When the 119Sn Mössbauer spectrum of La2Pt4In3Sn (No. 115) is calculated with r2SCAN meta-GGA, the isomer shift against CaSnO3 or SnO2 (Sn) is 1.63 mm/s, the quadrupole splitting (Sn) is 0.34 mm/s, the field gradient Vzz (Sn) is -4.07 ×10²¹ V/m² and the field gradient's asymmetry (Sn) is 0.00.